Calculated properties

Formula  Space group  System  Method  Remark  Result
CH₃CHI* on Ru(0001) at an acac precoverage of 2.5 nm⁻²  -  1.59 nm² cell, acac: acetylacetonate  rev-vdW-DF2  -  shortest adsorbate-to-substrate C–Ru bond distance 2.05 angstrom; shortest adsorbate-to-substrate I–Ru bond distance 2.73 angstrom; longest C–H bond in the adsorbed species 1.11 angstrom; C–C bond distance in the adsorbate 1.50 angstrom; C–I bond length in the adsorbate 2.32 angstrom
corundum (alumina)  -  complex of La at the Al position and Ge at the Al position, charge 0, spin 1/2, about C1 symmetry, nucleus: Al with 6 O at 1.80 to 2.01 Å, 3.03 Å from the atom with the most spin  PBEsol on HSE06 geometries  this charge is never the stable one  ²⁷Al quadrupolar coupling constant 5.55 MHz; integrated spin magnetization in the atom's Voronoi volume 0.000 electrons
*H₂O → *OH + *H on (CH₃)₃CN*-precovered Mo(321), 3.0 (CH₃)₃CN* nm⁻²  -  1.67 nm² cell  rev-vdW-DF2  not checked against measurements; the layer rearranges into a lower form than its reference; the layer has a lower arrangement that the search missed; the search may have missed a lower arrangement of the layer  energy change of the surface reaction, each species adsorbed on its own -1.73 eV
hydrolytic cleavage of the Si-C linkage of SiF₃-CH₂F by H₃O⁺(aq) (cluster model, low-k film as deposited or plasma-treated)  -  3 further explicit waters, etchant at 1 mol/L, associative path  ωB97M-V/SMD//B3LYP-D4  this method missed its lab check; probably too high, as the hydronium must stay beside the bond  effective activation Gibbs energy at 25 °C (maximum rise above the lowest preceding minimum, reactants included) 169.9 kJ/mol; log10 of the Eyring rate constant per bond (s⁻¹) at 25 °C and 1 M etchant -17.0; log k2 (Eyring, per bond, k2 in M⁻¹ s⁻¹, 25 °C, infinite dilution) -17.0
zirconium carbide  Fm3̄m  Li at the Zr position  r2SCAN meta-GGA  not checked against measurements  defect formation energy of dissolved Li, chemical potentials fixed by bulk Li and bulk Zr 6.30 eV
amorphous La2O3  -  reaction La-O + H2 → La-H + H-O of one molecule with one La-O bond, mean over 2 typical bonds  r2SCAN on r2SCAN+rVV10 geometries  barely checked against measurements; a learned potential made the glass; probably about 0.2 eV too low, to judge by coupled cluster on molecules; the search is unsure in glasses with a metal; many such bonds gave no path; the molecule may have easier ways to react; at some sites the attacked bond doesn't fully break; the product is barely a minimum; at some sites it includes a lasting rearrangement of the glass  transition-state energy relative to the gas-phase molecule and pristine glass 0.99 eV
MoC  P-6m2  interstitial W  RPBE on r2SCAN geometries  not checked against measurements; it pushes an atom of Mo off its site  E_sol(W) vs. bulk W 8.68 eV
a-In-Ga-O (cation ratio In:Ga = 2:1)  -  O atom (neighbours In at 2.11 Å (which has 5 O), In at 2.12 Å (6 O), In at 2.29 Å (5 O), In at 2.57 Å (6 O); 2.57 Å from the defect) at an O vacancy (charge 0; the missing O was bonded to 3 In; nearest metals In at 1.6 Å, In at 1.9 Å, In at 2.3 Å, In at 3.3 Å and In at 3.5 Å)  r2SCAN with a full core hole  such values missed their lab check; a learned potential made the glass  ΔE_onset (O K-edge XAS, relative to the same atom without the defect) -0.32 eV; O K-edge absorption centroid shift relative to the same atom without the defect -0.10 eV
monolayer SnSSe on monolayer ZrS₂, S-Sn-Se from the bottom, in the stacking halfway between AbC AcB and AbC BaC  -  sites lettered from the bottom, anions in capitals, strained to a common lattice  HSE06-D3(BJ) on r2SCAN+rVV10 geometries  not checked against measurements; sensitive to the layer spacing, which this method didn't relax  total energy relative to the AbC AcB stacking 27.83 meV per unit cell
the reaction SiH3Cl* → SiH3* + Cl* on Si-terminated NbSi2(10-12) precovered with 7.8 CH3O per nm²  -  1.53 nm² cell  optB88-vdW//rev-vdW-DF2  the same calculation in rev-vdW-DF2 missed its lab check on clean surfaces' barriers; the saddle has no imaginary mode on a rigid slab; the surface itself rearranges; the layer rearranges into a higher form than its reference, and a lower one may exist; the barrier may be too low, as DFT didn't follow the whole path; it binds differently on the clean surface  coverage-induced shift of the transition-state energy from its clean-surface value, both relative to the gas phase 2.24 eV
ferroelectric lithium tantalate  -  Bi at the Ta position  G0W0 from r2SCAN + r2SCAN relaxation energies  spin-orbit coupling matters here, and is left out; the host's gap is unsure; not converged with the cell's size; not checked against measurements  ε(0/2-) − Ev 2.97 eV
the reaction Ru(acac)2* → Ru(acac)* + acac* on Al/Ru-terminated RuAl(110)  -  acac: acetylacetonate  rev-vdW-DF2  this method missed its lab check; a much lower path may exist; DFT didn't follow the whole path  transition-state energy relative to the adsorbed reactant 1.73 eV
CHCCCH adsorbed on the Ir(100) surface  -  -  optB88-vdW//rev-vdW-DF2  the same calculation in rev-vdW-DF2 missed its lab check on binding energies  adsorption Gibbs free energy ΔG_ads(T, p) at T = 200 °C and p = 10 Pa, harmonic approximation -3.46 eV; adsorption Gibbs free energy ΔG_ads(T, p) at T = 300 °C and p = 10 Pa, harmonic approximation -3.17 eV; adsorption Gibbs free energy ΔG_ads(T, p) at T = 400 °C and p = 10 Pa, harmonic approximation -2.88 eV
Pt(CH₃)₂(cod)(g) + GeH₄(g) → PtH(CH₃)(cod)(g) + GeH₃CH₃(g)  -  cod: 1,5-cyclooctadiene  ωB97X-D3(BJ)  -  change in entropy from reactants to products at 298 K and 1 bar 26.4 J/(mol K); ZPE contribution to the enthalpy of reaction 2.8 kJ/mol
adsorbed cyclo[C(CH₃)(Si)CHCHCHCH] on ScSi(010) with Sc/Si termination (lattice axes ordered c < a < b)  -  -  rev-vdW-DF2  this method missed its lab check; some starts fell apart, so it may be short-lived  ΔEf (vs. CH₄(g), SiH₄(g), H₂(g)) 5.29 eV
AlN (space group P6_3mc) doped with 6.7×10²⁰ cm⁻³ of O replacing 1.39% of the N atoms  -  periodic array of neutral dopants, at the undoped r2SCAN lattice, no spin-orbit coupling  TASK on r2SCAN geometries  not checked against measurements; the sampled k-points may miss some valleys  height of the Fermi level above the conduction band bottom in the undoped crystal with the same free-electron density and a uniform neutralising background 0.718 eV
baddeleyite (zirconia)  -  complex of Nb at the Zr position and F at the O position, charge +1, spin 1/2, on the O site with 3 Zr at a mean 2.09 Å, about C1 symmetry, nucleus: Zr with 7 O at 2.05 to 2.29 Å, 3.37 Å from the atom with the most spin  HSE06 hybrid DFT  -  integrated spin magnetization in the atom's Voronoi volume 0.002 electrons; s-projected spin magnetization within the atom's PAW sphere 0.001 electrons; Nd↑ − Nd↓ in the atom's PAW sphere 0.001 electrons
gaseous ZnMe2(SMe2)  -  name: (dimethyl sulfide)dimethylzinc  CCSD(T)//ωB97X-D3(BJ)  not checked against measurements; the ion is at best metastable  anion VDE (anion is a weakly bound complex of fragments) 3.59 eV
clean β-Si₃N₄(101̄0) surface  -  Cl atom (bonded to H, and to Si of the surface) of intact adsorbed HCl, coverage 0.76 per nm²  r2SCAN+rVV10  at best metastable, as a reacted form is lower  Cl–H bond length 1.30 angstrom; distance from adsorbate Cl to the bonded surface Si atom 2.48 angstrom; height relative to the topmost heavy atom of the surface before adsorption 2.5 angstrom
a-In-Ga-O (cation ratio In:Ga = 1:1)  -  In atom (neighbours O at 1.99, 2.05 and 2.19 Å; H at 1.76 Å; nearest metal In at 3.21 Å; 1.76 Å from the defect) at an O vacancy holding one H (charge +1; as H on metal; the missing O was bonded to 3 In and 1 Ga; nearest metals In at 2.5 Å, In at 2.5 Å, In at 2.7 Å, Ga at 2.7 Å and In at 3.0 Å)  r2SCAN ΔSCF  not checked against measurements; a learned potential made the glass; includes a lasting rearrangement of the glass; without the cell's charged background, about 0.2 eV higher per unit of positive charge  In 3d core-level binding energy shift relative to the In average in the defect-free film 0.36 eV
a-In-Zn-O (cation ratio In:Zn = 2:1)  -  O atom (bonded to 4 In; 3.68 Å from the defect) at an O vacancy with one H 4.4 Å away (charge -1; as H on metal; the missing O was bonded to 2 In and 2 Zn; the metals nearest to the vacant site are In at 1.8 Å, In at 2.0 Å, Zn at 2.2 Å, Zn at 3.2 Å and In at 3.5 Å)  r2SCAN meta-GGA  not checked against measurements; a learned potential made the glass; the structure isn't a minimum in HSE06; it may ionize in a larger cell; metals trap two of the electrons, and in HSE06 such forms are almost never as stable as charge +1; without the cell's charged background, about 0.2 eV higher per unit of positive charge; with the core hole its sign may differ  O 1s binding energy shift in the initial-state approximation, relative to the O mean in the pristine film 0.04 eV; change in the atom's initial-state O 1s binding energy on introducing the defect 0.08 eV
bare TiN(100)  -  one impact of a neutral 5 eV O atom, incident along the normal, aimed at a point 0.1 Å from the highest Ti atom, on a line that passes 0.10 Å from Ti 0.2 Å below the top and 0.10 Å from N 2.2 Å below the top, slab at 0 K, depths below the host's highest atom, negative above it  r2SCAN molecular dynamics  the total energy wasn't well conserved; one trajectory, not a mean  substrate kinetic energy Ek at 1.1 fs 0.00 eV; substrate kinetic energy Ek at 8.7 fs 0.14 eV; substrate kinetic energy Ek at 15.4 fs 0.75 eV; substrate kinetic energy Ek at 22.5 fs 0.70 eV; substrate kinetic energy Ek at 25.3 fs 2.94 eV; substrate kinetic energy Ek at 33.6 fs 1.89 eV
trigonal Te  P3121  N on Te's site  HSE06 hybrid DFT  an unsure finite-size correction; spin-orbit coupling matters here, and is left out; may be too deep; this method missed its lab check  Ec − ε(0/-) 0.50 eV
[TiF₄(OH)(H₂O)]²⁻ dissolved in water  -  octahedral, doublet  ωB97M-V/SMD//B3LYP-D4 with 12 explicit outer waters  -  net IAO charge on the outer-sphere waters -0.49 e